First-principles data

[TASK] near-interfacial O_i defect in an a-SiO2/a-InGaZnO4 stack, 1.8 Å into the amorphous InGaZnO4 from interface 1, bonded to 1 In + 1 Si + 1 Zn at charge +2, bonded to 1 In + 1 Si + 1 Zn at charge -2 (remark: one site in one model; shallow levels aren't counted; includes a wider rearrangement of the stack; the defect moves or rebonds away from this site; its depth differs with its charge): stable charge state at the a-InGaZnO4 VBM = 2 e, stable defect charge for the Fermi level at the bottom of the conduction band of amorphous InGaZnO4 = -2 e
[r2SCAN meta-GGA] Zn on Hf's site near the interface of amorphous HfO2 on amorphous InGaZnO4, 2.6 Å into the amorphous HfO2 from interface 2, at a site bonded to 6 O (remark: one site in one model; shallow levels aren't counted; includes a wider rearrangement of the stack): stable charge state at the a-InGaZnO4 VBM = 1 e, stable defect charge for the Fermi level at the bottom of the conduction band of amorphous InGaZnO4 = -2 e
[HISS] O vacancy decorated with NH near the interface of amorphous Al2O3 on amorphous InGaZnO4, 6.4 Å into the amorphous InGaZnO4 from interface 1 (remark: one site in one model; shallow levels aren't counted; the passivant doesn't stay bonded at the defect; the defect moves or rebonds away from this site; includes a wider rearrangement of the stack; a more oxidized form may be more stable; its depth differs with its charge): stable charge state at the a-InGaZnO4 VBM = 6 e